Within MACE-MPA-0 (machine-learned potential), orthorhombic Zr-V compound ZrV5 (Cmmm, orthorhombic) (remark: without LO-TO splitting) is found to have a highest zone-center phonon of 248 cm⁻¹.

tetragonal strontium scandium zirconium oxide SrSc2ZrO6 (P4/mmm, tetragonal) was studied in SevenNet-0 (machine-learned potential) (remark: without LO-TO splitting), where its highest zone-center phonon equals 795 cm⁻¹.

Within LDA, tetragonal Sc-Co-Sn compound Sc2CoSn (P4/mmm, tetragonal) (remark: without LO-TO splitting) is found to have a highest zone-center phonon of 255 cm⁻¹.

orthorhombic HgGe2SnS4 (Cmmm, orthorhombic) was studied in PET-MAD-S 1.6 (machine-learned potential) (remark: without LO-TO splitting), where its highest zone-center phonon equals 214 cm⁻¹.

RbLiCdSe2 (I-4m2) was studied in SevenNet-0 (machine-learned potential) (remark: without LO-TO splitting), where its highest zone-center phonon equals 274 cm⁻¹.

Within vdW-DF3-opt1, LaRhH6 (R-3m) (remark: without LO-TO splitting) is found to have a highest zone-center phonon of 1948 cm⁻¹.

orthorhombic Co-Pd-Ni compound CoPdNi5 (Imm2, orthorhombic) was studied in EAM (force field) (remark: without LO-TO splitting), where its highest zone-center phonon equals 298 cm⁻¹.

rhombohedral lead zinc telluride PbZnTe2 (R-3m, rhombohedral) was studied in SevenNet-0 (machine-learned potential) (remark: without LO-TO splitting), where its highest zone-center phonon equals 110 cm⁻¹.

orthorhombic Co-Pd-Ni compound Co3PdNi4 (Pmm2, orthorhombic) was studied in PET-OMat-S (machine-learned potential) (remark: without LO-TO splitting), where its highest zone-center phonon equals 260 cm⁻¹.

orthorhombic vanadium cobalt germanide V3Co4Ge4 (Immm, orthorhombic) was studied in PET-OMat-S (machine-learned potential) (remark: without LO-TO splitting), where its highest zone-center phonon equals 349 cm⁻¹.

Within PBEsol, rhombohedral Ni-Au-Al compound Ni2AuAl4 (R-3m, rhombohedral) (remark: without LO-TO splitting) is found to have a highest zone-center phonon of 334 cm⁻¹.

monoclinic Ni-Au-Ag-Pb compound Ni2AuAgPb4 (P2/m, monoclinic) was studied in PET-OMat-S (machine-learned potential) (remark: without LO-TO splitting), where its highest zone-center phonon equals 194 cm⁻¹.

Within PET-OMat-S (machine-learned potential), In2GaSbN4 (Amm2) (remark: without LO-TO splitting) is found to have a highest zone-center phonon of 600 cm⁻¹.

Within rigid-ion Morse (force field), tetragonal MgZn2Si2O7 (P-421m, tetragonal) (remark: without LO-TO splitting) is found to have a highest zone-center phonon of 1009 cm⁻¹.

cubic erbium nickel arsenide ErNiAs (F-43m, cubic) was studied in N12 (remark: without LO-TO splitting), where its highest zone-center phonon equals 176 cm⁻¹.

Within PET-OMat-S (machine-learned potential), In7GaP2As6 (Pmm2) (remark: without LO-TO splitting) is found to have a highest zone-center phonon of 298 cm⁻¹.